First-principles data

MS1 run on Zr2BP [Cmcm] finished: density of states within about 0.2 eV of the Fermi energy = 0.332 states/eV per atom
MS-PBEl run on MgCdCo2Ni2In2 [P-4m2] finished: net spin moment = 0.3 μ_B/atom